Simulation summary

| Crystal | Symmetry | Method | D(E) averaged from about 0.2 eV below to about 0.2 eV above EF [states/eV per atom] |
|---|---|---|---|
| NiCu2Al2 | Cm, #8 | r²SCAN | 0.268 |